monoclinic (P21/c) ZrO2 with Ba on 3.12% of the cation sites and compensating vacancies on 1.56% of the O sites, clamped to the polar phase's (111) plane at +2% biaxial strain, in its own lowest orientation, one quasi-random Zr31BaO63 cell; r²SCAN+rVV10 (remark: not checked against measurements); shortest axis of the pseudocubic unit cell: 4.987 Å; intermediate axis length of the pseudocubic unit cell: 5.157 Å; longest pseudocubic axis: 5.351 Å
a free-standing (-101) film of 8 cation layers cut from monoclinic (P21/c) HfO2, with 5 H2O taken up on each face per 35 Å² cell; r²SCAN on r²SCAN+rVV10 geometries (remark: not checked against measurements; some molecules are loosely bound and turn easily; sensitive to the arrangement of H); abs(E_vac(top face) − E_vac(bottom face)): 0.10 eV
F-terminated Si(100)-(2×1) (one F per dimer atom), etch step (*Si)2(*SiF)Si• + CF3I(g) → (*Si)2(*SiF)SiI + CF3(g) (the dangling bond taking I from CF3I), 1.18 nm² supercell; r²SCAN+rVV10 (remark: not checked against measurements); E(separated products) − E(separated reactants): -0.61 eV; reaction energy from separated reactants to adsorbed products: -0.75 eV; desorption energy of the gas-phase product: 0.14 eV
isolated neutral Mg–Ru diatomic system, lowest electronic state found, unrestricted calculation; scalar-relativistic LDA (remark: unlike r2SCAN's); net number of unpaired spins at a separation of 0.2 Å: 0.00; net number of unpaired spins at a separation of 0.25 Å: 0.00; net number of unpaired spins at a separation of 0.3 Å: 0.00; net number of unpaired spins at a separation of 0.7 Å: 4; net number of unpaired spins at a separation of 0.8 Å: 0.00; net number of unpaired spins at a separation of 2.4 Å: 2
SnF₄(001) facet, reaction Sn(acac)4* → Sn vacancy + Sn(acac)4(g) at a top Sn atom (originally bonded to 6 F), surface unit cell of 1.65 nm²; rev-vdW-DF2//r²SCAN+rVV10 (remark: not checked against measurements; a state is an ion pair, not a neutral adsorbed molecule; a state may be metastable; crowded by its periodic images); etch product desorption energy: 3.56 eV
Mo in Im3̄m, No. 229, ruthenium as a solute on the (110) face, stepped (5 4 1̄) surface without reconstruction, 11.5 Å terraces, steps parallel to [11̄1], one first-layer Mo at the terrace center replaced by Ru for every 8.1 Å of step; RPBE on rescaled PBEsol geometries; magnetic moment on the Ru atom: 0.0 μB
rock salt Zn0.67Mg0.33O with Sn on 2.08% of the cation sites and compensating vacancies on 2.08% of the cation sites, stress-free, one quasi-random Zn30Mg16SnO48 cell; DFT (LDA) (remark: the same calculation in r2SCAN+rVV10 missed its lab check); ΔE vs. wurtzite (B4): 9.4 meV per formula unit
bare Ir(111), surface Ir atom (bonded to 9 Ir, and to N of the adsorbate; 0.1 Å above the adsorbate-free surface's top heavy atom) beside reacted SiMe3(NHSiMe3) (split into C4H13NSi2 (on Ir) and 2 × CH3 (on Ir)), coverage 0.98 per nm²; r²SCAN on r²SCAN+rVV10 geometries (remark: other products may be lower); Bader charge on Ir in the ground state: 0.08 e; Ir Bader charge (core-hole state, incl. hole charge): -0.07 e
β-Ga₂O₃:S (C2/m) with [S] = 1.6×10²¹ cm⁻³ (2.78% of the O sites), periodic array of neutral dopants, site beside 3 Ga (1 of them tetrahedral), at the undoped r2SCAN lattice, no spin-orbit coupling; TASK on r²SCAN geometries (remark: not checked against measurements); CBM shift upon doping, with host-core alignment: 0.130 eV; retained spectral weight at the conduction band minimum (CBM): 97 %; percentage contribution of sulfur to the conduction band minimum (CBM): 1.5 %
Lu/Nb co-doped tetragonal ZrO₂ (P42/nmc) with 6.25% Lu and 6.25% Nb on the cation sites, zero pressure, one Zr₂₈Lu₂Nb₂O₆₄ SQS; r²SCAN+rVV10 (remark: not checked against measurements); one third of the trace of the optical dielectric tensor: 5.12
a-InGaZnO (In:Ga:Zn = 4:1:1), H atom (of a hydroxyl; nearest O at 0.993 and 1.77 Å; its O has Ga at 2.00 Å (which has 6 O), In at 2.18 Å (6 O), In at 2.51 Å (6 O)) at interstitial H (charge +1; as a hydroxyl; nearest metals Ga at 2.4 Å, In at 2.6 Å, In at 2.6 Å, In at 2.9 Å and Ga at 3.2 Å); HSE06 on r²SCAN geometries (remark: such values missed their lab check, which had only other elements; a learned potential made the glass); C_Q (e²qQ/h) of ²H: 0.211 MHz; asymmetry parameter η of the electric field gradient tensor: 0.04
bare W(110), reaction WCl5 → WCl5* (between the inhibitors) at a full inhibitor layer of bis(dimethylamino)dimethylsilane (bound by SiMe2(NMe2)2 → SiC4H12N* + C2H6N*; 1.3 per nm²), 1.48 nm² cell, gas at 10 Pa; transition-state theory on r²SCAN+rVV10 (remark: not checked against measurements; from a constrained structure, not a true saddle; the adsorbed precursor is ionized, so this holds only at about one per cell; the top may be a constrained point on the way into the layer; with estimated vibrations); log10(ν / s⁻¹) of the reaction out of the adsorbed state at 400 °C: 13.0; log10(k/s⁻¹) from the adsorbed state at 400 °C: 12.3
reaction Co(Me-amd)* → Co(CH3NC(CH2)NCH3)* + H* on Si-terminated CoSi2(111), Me-amd: N,N'-dimethylacetamidinate; RPBE//rev-vdW-DF2; Ea from the adsorbed reactant: 2.24 eV
the gas-phase reaction TaEt5 + NH3 → TaEt4(NH2) + C2H6; PBE0-D3(BJ) (remark: not checked against measurements; the barrier from the reactants' complex may be much higher); Δ‡H (one step, 298 K, from separated reactants): 30.6 kJ mol⁻¹; S(TS) − ΣS(separated reactants) at 298 K and 1 bar, one step: -150 J/(mol K)
hexagonal GaN, interstitial F adjacent to a P-for-N substitution (Fᵢ–P_N), charge 0, spin 1/2, about Cs symmetry, nucleus: Ga with 3 N at 1.91 to 1.93 Å and 1 P at 2.27 Å, 2.27 Å from the atom with the most spin; DFT-HSE06 (remark: this charge is never the stable one; the isotropic part lacks core polarization); smallest-magnitude principal value of the ⁶⁹Ga hyperfine tensor: 53.8 MHz; middle principal value of A(⁶⁹Ga) by magnitude: 54.0 MHz; largest-magnitude principal value of the ⁶⁹Ga hyperfine tensor: 222 MHz
Al₂SiO₅ (amorphous), reaction Si-O + H2O → Si-OH + H-O of one molecule with one Si-O bond, in the reactant complex for cleavage of one typical Si–O bond (length 1.61 Å, Si–O–Si angle 144°, Si center bound to 4 O, departing O to 2 Si); r²SCAN+rVV10 (remark: a learned potential made the glass; other bonds change too); distance between the attacked Si and the leaving O: 1.62 Å; distance from the molecule-derived O to the attacked Si site: 4.15 Å; d(O_molecule–H_transferred): 0.99 Å; distance between the leaving O and the transferred H: 4.76 Å